SOGGA11 gives monoclinic Pb2 Se3 Sn2 Te1 [Cm] (remark: doubtful: it includes the strain energy of another functional's geometry) a ΔH_mix relative to PbSnSe₂ (P21/m) and PbSnTe₂ (P21/m) of 52.57 meV/atom.